First-principles data

Q: What does rev-vdW-DF2 give for an ordered monolayer of the sulfonic acid C6H6O3S (R-SO3H → RSO3* + ½ H2, R = phenyl) on clean Ir(111) (5.24 molecules/nm², 2 per cell)?
A: The mean number of adsorbate–substrate bonds is 3 per molecule and the average O(molecule)–Ir(surface) bond distance is 2.25 angstrom.

Q: What does HSE06 ΔSCF on r2SCAN+rVV10 geometries give for an I atom (bonded to Ge of the surface; one of 2 alike) of reacted SiI4 (split into I2Si (on Ge) and 2 × I (on Ge)) on bare Ge(100) p(2×2) surface with tilted dimers (surface concentration Γ = 0.78 nm⁻²) (remark: its lab check passed, but had no case like this; other products may be lower)?
A: The binding energy Eb of the iodine 3d5/2 level with respect to the vacuum level of the surface without adsorbates (calibrated to one measured line) is 623.83 eV.

Q: What does rev-vdW-DF2//r2SCAN+rVV10 give for the etch step (*O)2SiF2 + HF(g) + NH3(g) → (*O)SiF3 + *OH + NH3(g) (HF breaking the Si-O back bond, with NH3 as the proton's relay; once the site has reacted with 1 HF) on amorphous SiO2 with 4.1 OH per nm² (at a site where one Si atom starts bonded to F at 1.57, F at 1.57, O at 1.61, O at 1.61 Å, 1.45 nm² cell) (remark: not checked against measurements; a proton is already shared or passed in the adsorbed state; one patch of a glass that a learned potential made; one site of one small amorphous model; the surface is metastable, as it has a lower form)?
A: The E_ads of both molecules together before reaction (negative if bound) is -1.61 eV.

Task: estimate the rev-vdW-DF2 result for the reaction Cu(Me-amd)* → Cu* + Me-amd* on Al-terminated θ-CuAl2(001) precovered with 21.9 Cu per nm² (1.46 nm² cell, Me-amd: N,N'-dimethylacetamidinate) (remark: this method missed its lab check on clean surfaces' barriers; the layer has a lower arrangement that the search missed; the barrier may be too high, as the path starts above the reactants' lowest state; the surface itself rearranges; counts from the reactant's rearranged layer; the top may be too high, as its layer is in a higher form than the reactant's; the layer is metastable; the clean surface was searched harder than the layer; the clean surface's value is doubtful).
Answer: coverage-induced shift of the transition-state energy from its clean-surface value, both relative to the gas phase 0.41 eV

Task: estimate the transition-state theory on r2SCAN+rVV10 result for the reaction GeCl3* + H* → GeCl2* + HCl(g) (elimination from an adsorbed fragment; the group's Cl leaves with the other site's H) at the two atoms of one dimer (Si-GeCl3 and Si-H) on otherwise H-covered Si(001)-2×1 (2.36 nm² cell) (remark: not checked against measurements; the products lie above the transition state; the saddle may be that of another motion).
Answer: log₁₀(k/s⁻¹) for barrier crossing at 400 °C -6.8, log₁₀(k/s⁻¹) for barrier crossing at 600 °C -2.0, log₁₀(k/s⁻¹) for barrier crossing at 800 °C 1.1 and log₁₀(k/s⁻¹) for barrier crossing at 1000 °C 3.2

Q: What does DFT-PBEsol give for the band of the wag of NH2 bonded to Hf and Si (mixed with the twist of NH2 bonded to Hf and Si; the higher in wavenumber of 2 such; one mode per cell) at the reacting site before the step N-H* + N-Hf(NH2)3* → (N)2Hf(NH2)2* + NH3 (earlier: HfCl4 binds at N-H and loses Cl as HCl, then NH3 replaces the grafted group's Cl with NH2, releasing HCl (three times)) on NH2/NH-terminated β-Si3N4(0001) (6.0 NH2 nm⁻², 6.0 NH nm⁻²) (1.5 nm² surface cell) (remark: such values missed their lab check in r2SCAN+rVV10)?
A: The harmonic vibrational frequency is 931 cm^-1.

Task: estimate the r2SCAN+rVV10 result for HfCp(NMe2)3 adsorbed on GaN(0001), with OH on three in four of the top Ga atoms and H2O on the rest (coverage 0.95 per nm², intact) (remark: the slab has an unscreened polarization field; the surface is metastable, as it has a lower form).
Answer: surface deformation energy 0.11 eV, adsorbate strain energy (distortion/interaction analysis) 0.16 eV, ΔE_int of the deformed adsorbate and slab -1.05 eV and adsorption energy contribution from nonlocal vdW correlation -0.66 eV

Task: estimate the TASK on r2SCAN geometries result for α-Ga2O3 (R-3c) with W on 6.25% of the Ga sites (2.6×10²¹ cm⁻³) (periodic array of neutral dopants, at the undoped r2SCAN lattice, no spin-orbit coupling) (remark: not checked against measurements; one dopant per cell can't show mixed charge states).
Answer: number of delocalized host-band carriers per dopant atom 0.00